Calculated properties

| Crystal | Theory | Remark | Dens. [g/cc] | Modulus of elasticity in tension [GPa] | Average coordination number of the cations | Mean bond length [Å] | Formation energy per atom [eV per atom] |
|---|---|---|---|---|---|---|---|
| Hf0.85Al0.15O1.522N0.269 glass | r2SCAN+rVV10 | a learned potential made the glass | 8.939 | 154.559 | 5.940 | 2.079 | -3.325 |